DFT results

We ran LAK on r2SCAN geometries on an O atom (bonded to 4 Zn at 1.97 to 2.03 Å) in amorphous indium gallium zinc oxide with an atomic ratio of In:Ga:Zn = 1:1:4 (defect-free quenched configuration #3) (remark: such values missed their lab check; a learned potential made the glass) and found that its ¹⁷O NMR quadrupolar coupling parameter C_Q is -2.78 MHz.

When an O atom (bonded to 1 In, 1 Ga and 1 Zn; 3.46 Å from the defect) at an O vacancy holding two H (charge +2; as one H on metal and a hydroxyl; the missing O was bonded to 1 In and 3 Zn; nearest metals Zn at 1.9 Å, In at 1.9 Å, Zn at 2.0 Å, Zn at 3.1 Å and Zn at 3.2 Å) in low-density a-InGaZnO4 (ρ = 4.75 g/cm³) is calculated with HSE06 on r2SCAN geometries (remark: such values missed their lab check; a learned potential made the glass), the ¹⁷O NMR quadrupolar coupling parameter C_Q is 5.37 MHz.